Calculated properties

formula & space group & theory & remark & alloy formation enthalpy from the I4/mmm parent compounds Co$_2$VSi$_2$ and Co$_2$VGe$_2$ [meV/atom] \\
\hline
Co2VSiGe & Cmcm & MS-PBEl & doubtful: it includes the strain energy of another functional's geometry & 7.596 \\